Calculated properties

An O atom (bonded to 2 Al at 1.84 to 1.88 Å and 2 W at 2.14 to 2.23 Å; 2.8 Å from the defect's centre; 1.7 Å into the amorphous Al2O3 from the electrode's outer plane) at H on O's site (1.5 Å into the amorphous Al2O3 from the electrode's outer plane) in a stack of amorphous Al2O3 capacitor with W(110) electrodes and 6.2 excess O atoms per nm² was studied in PBEsol ΔSCF on r²SCAN geometries (remark: atoms' shifts narrowly missed their lab check; one small model of the interface; the stack has a lower, rebuilt form; includes a wider rearrangement of the stack; atoms move off their sites), where its core-level O 1s binding-energy shift (relative to the same atom without the defect) equals 0.67 eV, its initial-state part of the O 1s shift (relative to the same atom without the defect) equals 0.52 eV and its final-state (screening) part of the O 1s shift (relative to the same atom without the defect) equals 0.15 eV.
Within transition-state theory on RPBE with PBEsol's prefactor, a single Sn atom adsorbed at an A-type, square-microfaceted step of Rh(111) (remark: the same calculation in r2SCAN+rVV10 missed its lab check on barriers) is found to have a rate per path of descending the step by a hop (25 °C) of 490000 s⁻¹, a rate per path of descending the step by a hop (100 °C) of 9.6e+06 s⁻¹, a rate per path of descending the step by a hop (250 °C) of 2.9e+08 s⁻¹ and a rate per path of descending the step by a hop (400 °C) of 1.9e+09 s⁻¹.
Within HSE, N(O)-Ta(Hf) in monoclinic HfO2 (space group No. 14) (in its lowest form at each charge) (remark: the pair may not be bound; its two charges lie on unlike sites or axes; not checked against measurements) is found to have a transition level above valence band (+3/0) of 1.41 eV, a pressure coefficient of the transition level's height above the valence band (+3/0) of -6 meV/GPa and a pressure coefficient of the transition level's depth below the conduction band (+3/0) of 7 meV/GPa.
Within r²SCAN with half a core hole, an O atom (of a hydroxyl; neighbours Zn at 1.99 Å (which has 4 O), Zn at 2.13 Å (4 O), In at 2.29 Å (6 O); H at 0.989 Å; 0.99 Å from the defect) at interstitial H (charge +1; as a hydroxyl; nearest metals Zn at 2.5 Å, Zn at 2.5 Å, In at 2.7 Å, In at 2.9 Å and Zn at 3.1 Å) in amorphous InZnO_x (In/Zn = 1/2) (1 eV broadening, energy scale calibrated to ZnO's measured peak) (remark: not checked against measurements; a learned potential made the glass; includes a lasting rearrangement of the glass) is found to have a peak cross-section of the O K-edge absorption (1st of 3 peaks) of 0.82 Mb, a peak cross-section of the O K-edge absorption (2nd of 3 peaks) of 1.36 Mb and a peak cross-section of the O K-edge absorption (3rd of 3 peaks) of 0.54 Mb.
Within harmonic transition-state theory on rev-vdW-DF2, the reaction Ru(dmbd)(CO)3* → Ru(dmbd)(CO)2* + CO* on Ru(0001) precovered with 7.5 NH per nm² (1.59 nm² cell, dmbd: 2,3-dimethylbutadiene) (remark: this method missed its lab check on clean surfaces' barriers; a ligand is bound by another atom than usual; the layer has a lower arrangement that the search missed; may be too fast, as any rise to the separated fragments isn't counted) is found to have a log10 of the forward rate constant in s⁻¹ (200 °C) of 12.5, a log10 of the forward rate constant in s⁻¹ (300 °C) of 12.7 and a log10 of the forward rate constant in s⁻¹ (400 °C) of 12.9.
Within LAK on r²SCAN geometries, a Zn atom (bonded to 6 O; 3.70 Å from the defect) at an O vacancy holding one H (charge -1; as H on metal; the missing O was bonded to 1 In and 3 Zn; nearest metals Zn at 2.2 Å, Zn at 2.2 Å, Zn at 2.2 Å, In at 2.3 Å and Zn at 2.7 Å) in amorphous InZnO_x (In/Zn = 1/1) (remark: such values missed their lab check; a learned potential made the glass; it may ionize in a larger cell; metals trap two of the electrons, and in HSE06 such forms are almost never as stable as charge +1) is found to have a quadrupole coupling C_Q of ⁶⁷Zn of 9.6 MHz.
SiH3SiH2SiH2 adsorbed on Si-terminated NbSi2(10-12) precovered with 5.2 I per nm² (1.53 nm² cell) was studied in rev-vdW-DF2 (remark: the layer rearranges into a higher form than its reference, and a lower one may exist), where its shortest bond from adsorbate Si to surface Si equals 2.32 Å, its shortest bond from adsorbate Si to surface Nb equals 2.95 Å, its shortest bond from adsorbate H to surface Nb equals 2.06 Å, its longest Si-H bond length within the adsorbate equals 1.60 Å and its longest Si-Si bond length within the adsorbate equals 2.36 Å.
A surface Zn atom (bonded to 4 O; 1.3 Å below the adsorbate-free surface's top heavy atom; one of 3 alike) beside reacted ZnEt2 (split into C2H5Zn (on O) and C2H5 (on Zn)) on hydroxylated wurtzite ZnO(0001), with 5.6 bridging OH per nm² (coverage 0.92 per nm²) was studied in PBEsol ΔSCF on r²SCAN+rVV10 geometries (remark: its lab check passed, but had no case like this; the slab has an unscreened polarization field; the slab's own field lowers the top's lines by roughly 0.2 eV against the substrate's; other products may be lower), where its core-level Zn 2p3/2 binding-energy shift (relative to the substrate's own line) equals 0.53 eV.
The reaction Sn-O + H2O → Sn-OH + H-O of one molecule with one Sn-O bond in amorphous SnO2 (at one 2.05 Å bond picked as typical, with the attacked Sn bonded to 6 O, and the leaving O to 3 Sn at angles of 102° and 130° to the bond) was studied in PBE0-D3(BJ) on r²SCAN+rVV10 geometries (remark: barely checked against measurements; a learned potential made the glass; other bonds change too; probably about 0.2 eV too low, to judge by coupled cluster on molecules; the search is unsure in glasses with a metal; the attacked bond doesn't fully break; includes a lasting rearrangement of the glass), where its transition-state energy (relative to the free gas and the empty glass) equals 1.26 eV.
Within DFT-LDA, antipolar orthorhombic (Pbca) ZrO2 doped with 6.25 cat.% In, charge-compensated by oxygen vacancies on 1.56% of the O sites (clamped to the polar phase's (001) plane at 0% biaxial strain, in its own lowest orientation, one quasi-random Zr30In2O63 cell) (remark: not checked against measurements) is found to have a shortest edge of the pseudocubic cell of 5.003 Å, a middle edge of the pseudocubic cell of 5.025 Å and a longest edge of the pseudocubic cell of 5.212 Å.
Within DD-PBE0 on HSE06 geometries, Ca(Al)-Sc(Al) in 2H-AlN (charge +1, spin 1, about Cs symmetry, nucleus: Al with 4 N at 1.85 to 1.94 Å, 1.94 Å from the atom with the most spin, mean of 2 alike) (remark: the isotropic part lacks core polarization) is found to have an isotropic ²⁷Al hyperfine coupling a of -10.9 MHz and an axial ²⁷Al hyperfine coupling b (A∥ = a + 2b) of 0.48 MHz.
Within rev-vdW-DF2, the transition state for H diffusion into Al/Ru-terminated RuAl(110) (the most weakly bound atom of an adsorbed layer of 10.5 H atoms/nm² (8 per cell), with the others left on the surface, between its most stable site on the surface and that up to 2.15 Å deep) is found to have a vibrational frequency of H in the fixed host (lower of two modes across the path) of 504 cm⁻¹ and a vibrational frequency of H in the fixed host (higher of two modes across the path) of 2052 cm⁻¹.
B(Si)-Ga(Si) in 4H-SiC (4H polytype, charge 0, on the Si site with 4 C at 1.89 to 1.90 Å, atom: B with 4 C at 1.63 to 2.10 Å, part of the defect) was studied in r²SCAN, where its Bader charge of B (ground state) equals 1.71 e.
Within GGA-PBEsol, layered hexagonal (held flat) AlN with Mg on 16.7% of the cation sites and Hf on 16.7% of the cation sites (clamped to the wurtzite phase's (0001) plane at +2% biaxial strain, one quasi-random Al32Mg8Hf8N48 cell) (remark: not checked against measurements) is found to have an energy relative to the wurtzite film of 106.9 meV per formula unit.
Within r²SCAN with a full core hole, an O atom (neighbours Zn at 1.88 Å (which has 4 O), In at 2.02 Å (5 O), In at 2.08 Å (6 O); 3.49 Å from the defect) at an O vacancy (charge +2; the missing O was bonded to 4 In; nearest metals In at 2.3 Å, In at 2.7 Å, In at 2.7 Å, In at 2.9 Å and In at 3.5 Å) in amorphous In-Zn oxide (In:Zn = 5:1) (1 eV broadening, energy scale calibrated to ZnO's measured peak) (remark: not checked against measurements; a learned potential made the glass; includes a lasting rearrangement of the glass) is found to have a peak cross-section of the O K-edge absorption (1st of 5 peaks) of 0.88 Mb, a peak cross-section of the O K-edge absorption (2nd of 5 peaks) of 0.64 Mb, a peak cross-section of the O K-edge absorption (3rd of 5 peaks) of 0.69 Mb, a peak cross-section of the O K-edge absorption (4th of 5 peaks) of 0.67 Mb and a peak cross-section of the O K-edge absorption (5th of 5 peaks) of 0.40 Mb.
Li on Ga's site next to Zn on Ga's site in wurtzite GaN (space group P63mc) (charge -1, spin 1, about Cs symmetry, nucleus: Ga with 4 N at 1.92 to 1.96 Å, 4.78 Å from the atom with the most spin, mean of 2 alike) was studied in HSE (remark: the isotropic part lacks core polarization), where its principal ⁶⁹Ga hyperfine value (smallest in size) equals -49.8 MHz, its principal ⁶⁹Ga hyperfine value (middle in size) equals -50.3 MHz and its principal ⁶⁹Ga hyperfine value (largest in size) equals -51.7 MHz.
Within GGA-PBEsol, Nb (space group No. 229) (in shear on (112) along [11-1], other stresses relaxed) is found to have a true shear stress (at 1.4% shear strain) of 0.53 GPa, a true shear stress (at 3.5% shear strain) of 1.28 GPa, a true shear stress (at 7% shear strain) of 2.12 GPa, a true shear stress (at 10.5% shear strain) of 3.76 GPa, a true shear stress (at 14% shear strain) of 5.64 GPa and a true shear stress (at 17.5% shear strain) of 7.49 GPa.
Within rev-vdW-DF2//r²SCAN+rVV10, the reaction AsCl3(g) → AsCl2* + Cl* (dissociative adsorption; AsCl2 goes to the Si rest atom and Cl to the Si adatom) at an adatom and the nearest rest atom (bare Si and bare Si) on clean (111) surface of silicon in its 2×2 adatom reconstruction (1.54 nm² cell) (remark: not checked against measurements) is found to have an adsorption energy before reaction (negative if bound) of -0.68 eV and a reaction energy (from the separated reactants to the product) of -2.67 eV.
Within LC-ωPBE-D3(BJ)/SMD//B3LYP-D4, the Si–Si bond-breaking reaction in H2O solution between the NH2O⁻ anion and an edge Si(OH)F-Si unit of the H-saturated Si10 cage representing a silicon (100) facet (3 further explicit waters, etchant at 1 mol/L, associative path) (remark: this method missed its lab check; the change with temperature is unreliable) is found to have a log10 of the Eyring rate per bond in s⁻¹ (80 °C, 1 mol/L of etchant) of 7.9.
Rhenium diffusion via vacancies in ZrSi2 (space group No. 63) (on Zr's site, paired with a vacancy of Zr, axes c < a < b) was studied in optB86b-vdW on r²SCAN geometries (remark: the same calculation in r2SCAN missed its lab check; an upper bound), where its activation energy of diffusion at a fixed vacancy concentration equals 3.65 eV.
Within r²SCAN, fluorine interstitial migration in Re (space group No. 194) (at the highest saddle for diffusion along [001], F next to 3 Re) (remark: rough, from a coarse k-mesh) is found to have a relaxation volume of 11.5 Å³.
Al(Sc)-V(Sc) in cubic Sc2O3 (charge 0, C1 symmetry) was studied in HSE06 at r²SCAN's lattice, where its mean distance from Al to 2 O neighbours (for the defect's Al) equals 1.815 Å and its bond length O-O (at the defect) equals 1.306 Å.
Within r²SCAN, Cd migration by the vacancy mechanism in MoSi2 (space group I4/mmm) (on Si's site, paired with a vacancy of Si) is found to have a Bader charge of Cd (at the transition state) of 0.00 e, a magnetic moment of Cd (at the transition state) of 0 μB, a relaxation volume (at the transition state) of 8.1 Å³, a shortest Cd-Si distance (at the transition state) of 2.62 Å and a shortest Cd-Mo distance (at the transition state) of 2.70 Å.
Within GGA-PBEsol, diffusion of the interstitial C along the coincidence interface of C54 TiSi2(001) with bcc Ta(110) (matched at 6:15 surface cells, rotated by 10.7°, Ta strained by 1.6% and 0.2%, with a the shortest axis and c the longest) (remark: the same calculation in r2SCAN missed its lab check; an idealized interface; the defect probably lies lower away from the interface) is found to have a migration barrier (along [110]) of 1.78 eV, a migration barrier (in the plane, perpendicular to [110]) of 1.78 eV, a migration barrier in the easiest direction minus the bulk's of 0.84 eV and a migration barrier in the easiest direction minus the bulk's, plus the segregation energy of -2.21 eV.
the reaction N2H4* → 2 NH2* on Ir(211) precovered with 1.6 hfac per nm² (1.82 nm² cell, hfac: hexafluoroacetylacetonate) was studied in r²SCAN+rVV10//rev-vdW-DF2 (remark: the same calculation in rev-vdW-DF2 missed its lab check on clean surfaces' barriers; any barrier to entering the layer is left out), where its energy of the transition state relative to the gas-phase reactant equals -2.66 eV.
Within r²SCAN+rVV10, the reaction S-H* + AlMe3 → S-AlMe2* + CH4 (first ligand exchange) on zb-ZnS(110) at one H2S per top-layer Zn, with 1/3 of the H2S dissociated into SH and H (1.22 nm² cell) (remark: the reference surface relaxed to a lower form) is found to have a zero-point correction to the activation barrier (from the adsorbed state) of -0.06 eV, a zero-point correction to the transition-state energy (relative to the separated reactants) of -0.04 eV, a zero-point correction to the adsorption energy before reaction of 0.02 eV and a zero-point correction to the reaction energy (from the separated reactants to the separated products) of 0.06 eV.
Within ωB97M-V//ωB97X-D3(BJ), the gas-phase silylation Co(tmeda)Cl2 + SiH2Cl2 → Co(SiHCl2)(tmeda)Cl + HCl (tmeda: tetramethylethylenediamine) (remark: not checked against measurements) is found to have a reaction enthalpy at 298 K of 113.0 kJ/mol, a Gibbs energy of reaction at 100 °C and 1 bar of 122.3 kJ/mol, a Gibbs energy of reaction at 200 °C and 1 bar of 125.5 kJ/mol, a Gibbs energy of reaction at 300 °C and 1 bar of 128.6 kJ/mol and a Gibbs energy of reaction at 400 °C and 1 bar of 131.8 kJ/mol.
Within r²SCAN-D4/SMD//B3LYP-D4, the aqueous cleavage of the Si-O bond of Si(OH)3-OH by H2PO4⁻ (3 further explicit waters, etchant at 1 mol/L, associative path) (remark: this method missed its lab check) is found to have a Gibbs energy of the first transition state relative to the separated reactants (Si-O forms, 25 °C) of 34.4 kJ/mol, a Gibbs energy of the first intermediate relative to the separated reactants (adduct, 25 °C) of 32.3 kJ/mol, a Gibbs energy of the second transition state relative to the separated reactants (2 H transfers, 25 °C) of 46.4 kJ/mol, a Gibbs energy of the second intermediate relative to the separated reactants (adduct, 25 °C) of 44.4 kJ/mol and a Gibbs energy of the third intermediate relative to the separated reactants (adduct, 25 °C) of 42.0 kJ/mol.
Cleavage on the (100) plane of Cu3Au (space group Pm-3m) (L12 structure, cut between atomic planes 1.87 Å apart, with Cu outermost on one side and Cu and Au on the other) was studied in PBEsol on rescaled r²SCAN geometries (remark: not checked against measurements), where its relaxed work of separation (both faces together, in the 1×1 cell) equals 3.29 J/m², its rigid work of separation (both faces together, unrelaxed) equals 3.33 J/m² and its peak traction (in rigid separation, estimated at r2SCAN's peak opening) equals 23.1 GPa.
a 6-atom Pd cluster on Ag(111) (lowest heaped or upright form) was studied in r²SCAN+rVV10, where its shortest Pd-Pd distance within the cluster equals 2.61 Å, its shortest distance to a surface Ag atom equals 2.62 Å, its net Bader charge on the cluster equals -0.61 e, its net Hirshfeld spin moment on the cluster equals 0.0 μB and its adhesion energy against the free cluster frozen in this shape (positive if bound) equals 9.90 eV.
Within HSE06-D3(BJ)//r²SCAN+rVV10, the etch step (*As)2(*AsF)GaF → the surface without it + GaF(g) (GaF leaving; once the site has reacted with 1 F2) on unpassivated GaAs(110) surface (1.35 nm² cell) (remark: its k-points omit Γ, so the gap may be too wide) is found to have a computed gap of the thin slab with its surface states (before the step) of 2.06 eV, a highest occupied level of the slab (before the step, relative to vacuum) of -6.15 eV, a lowest unoccupied level of the slab (before the step, relative to vacuum) of -4.09 eV, a computed gap of the thin slab with its surface states (after the step, with any gaseous product gone) of 1.77 eV, a highest occupied level of the slab (after the step, with any gaseous product gone, relative to vacuum) of -5.81 eV and a lowest unoccupied level of the slab (after the step, with any gaseous product gone, relative to vacuum) of -4.04 eV.
Within HSE, Si(Ga)-H(i) in zinc-blende GaP (space group No. 216) (charge +1, spin 1/2, about C3v symmetry, nucleus: Ga with 4 P at 2.35 to 2.36 Å, 5.68 Å from the atom with the most spin, mean of 3 alike) (remark: this charge is never the stable one) is found to have a net spin on the atom (in its Voronoi cell) of 0.007 electrons, a net s spin on the atom (in its PAW sphere) of 0.002 electrons and a net p spin on the atom (in its PAW sphere) of 0.005 electrons.